Calculated properties

The initial uptake of bis(ethylcyclopentadienyl)ruthenium after the inhibitor diethyl sulfide (100 Pa; a full layer wherever it stays) on bare Ru(0001) versus methylated amorphous SiO2 (a model of SiOCH), with 2.8 Si-CH3 and 1.4 OH per nm² (precursor at 10 Pa) was studied in transition-state theory on rev-vdW-DF2//r2SCAN+rVV10 (no better than guessing on published processes) (remark: this method missed its lab check on sticking probabilities; first steps on ideal surfaces, not a film's selectivity; one patch of a glass that a learned potential made; the slab may have a lower form; this approach missed its lab check on selectivity; uptake on Ru(0001) is rough; uptake on SiOCH may be too high), where its base-10 logarithm of the uptake rate on Ru(0001) relative to SiOCH at 250 °C equals 6.1 and its base-10 logarithm of the uptake rate on Ru(0001) relative to SiOCH at 350 °C equals 4.4.